DFT results

According to PBEsol, CaSn2 (R-3m) has a bulk modulus of 40 GPa.
At the r2SCAN level, a (0 0 1)-oriented Au8In2Ge surface (Immm) (5.9 Å thick film) (remark: doubtful) shows a density of states within about 0.2 eV of the Fermi level of 0.320 states/eV per atom.
According to PBEsol+DMFT, Mn_Ni in MgNi2P2 (I4/mmm) (1 out of 10) has a largest lasting moment of a d shell in the paramagnet of 0.553 μB and a largest instantaneous moment of a d shell of 1.943 μB.
At the r²SCAN+D3(BJ) level, Sc substituting for Ta in TaNb2MoS8 (P-6m2) (1 in 4) (remark: doubtful) shows a net spin moment of the cell of 6.906 μB.